{"compound": "diamond cubic Si", "space_group": "Fd-3m, no. 227", "system": "nearest-neighbor Pt_Si–S_Si pair, total magnetic moment 1 μB for q = -1 and 0 μB for q = -2, metastable configuration at q = -1", "method": "DFT-HSE06", "remark": "it has rearranged away from the named sites; one charge is never the lowest (negative U); such values missed their lab check", "relaxation energy (charge -1, from the geometry of charge -2) [eV]": 0.09, "Huang Rhys factor (charge -1, from the geometry of charge -2)": 8.9, "effective phonon energy (charge -1, along the -1/-2 configuration coordinate) [meV]": 11, "relaxation energy (charge -2, from the geometry of charge -1) [eV]": 0.17, "Huang Rhys factor (charge -2, from the geometry of charge -1)": 11, "effective phonon energy (charge -2, along the -1/-2 configuration coordinate) [meV]": 15}